{"formula": "the aqueous cleavage of the Ge-Ge bond of GeH2F-GeH3 (a cluster model of germanium) by OH⁻", "case": "3 further explicit waters, etchant at 1 mol/L, associative path", "xc": "ωB97M-V/SMD//B3LYP-D4", "remark": "this method missed its lab check; no saddle was found, so a constrained structure stands in for it; in ωB97M-V/SMD it lies below a neighboring minimum, so is no barrier from that side", "Gibbs free energy of the first transition state (Ge-O bond formation) relative to the separated reactants at 25 °C [kJ/mol]": 30.2}